Computed values

Task: estimate the DFT-r2SCAN result for interstitial F at the Si-terminated CoSi2(111)/Ti(0001) coincidence interface (one solute atom per 0.86 nm², matched at 7:12 surface cells, rotated by 10.9°, Ti strained by -2.2% and -2.2%) (remark: not checked against measurements; an idealized interface, with no sites tried inside the Ti; the partner has distorted; the fracture surfaces are metastable; the host has moments that may be an artifact; the interface was relaxed in a higher electronic state; the conductor would break within itself first).
Answer: fracture-surface segregation energy of an interstitial solute relative to bulk CoSi2, solute on the CoSi2 side (negative if bound) -4.37 eV